Calculated properties

formula	space group	case	functional	remark	A<sub>iso</sub>(⁴⁷Ti) [MHz]
rutile titania	P4<sub>2</sub>/mnm	V<sub>O</sub> defect, charge +1, spin 1/2, about Cs symmetry, nucleus: Ti with 5 O at 1.75 to 1.98 Å, 2.84 Å from the atom with the most spin	PBEsol on HSE06 geometries	hardly checked against measurements for such a metal; the defect's images may have set the spin's place; much of the isotropic part may be the PAW potential's error; its structure isn't quite that of the measured centre; the orbital term is left out, and may be large	-0.10